Simulation summary

amorphous oxide with a metal composition of In:Ga:Zn = 1:3:6, Ga atom (bonded to 4 O; 3.65 Å from the defect) at an O vacancy (charge 0; the missing O was bonded to 1 Ga and 3 Zn; nearest metals Zn at 1.5 Å, Ga at 1.5 Å, Zn at 2.0 Å, Zn at 2.3 Å and Zn at 3.4 Å) by DFT (r2SCAN) (remark: not checked against measurements; a learned potential made the glass; with the core hole its sign may differ) → initial-state Ga 1s binding-energy shift (relative to its element's mean in the defect-free film) 0.12 eV, initial-state Ga 1s binding-energy shift (relative to the same atom without the defect) -0.05 eV
gallium zinc oxide (amorphous, 2 Ga per 1 Zn), Ga atom (bonded to 4 O; 3.87 Å from the defect) at interstitial H (charge -1; as a hydroxyl; nearest metals Ga at 2.5 Å, Ga at 2.5 Å, Zn at 2.9 Å, Ga at 3.0 Å and Ga at 3.2 Å) by DFT (r2SCAN) (remark: not checked against measurements; a learned potential made the glass; metals trap two of the electrons, and in HSE06 such forms are almost never as stable as charge +1; includes a lasting rearrangement of the glass; without the cell's charged background, about 0.2 eV higher per unit of positive charge; with the core hole its sign may differ) → initial-state Ga 1s binding-energy shift (relative to its element's mean in the defect-free film) 0.29 eV, initial-state Ga 1s binding-energy shift (relative to the same atom without the defect) -0.12 eV